[G0W0@HSE06 (with r2SCAN's spin-orbit coupling added)] I2Lu2Si (space group R-3m), start: HSE06: lowest direct HSE06+G0W0 bandgap with SOC = 1.17 eV, G0W0+SOC offset of the lowest direct gap above the band gap (HSE06 starting point) = 0.51 eV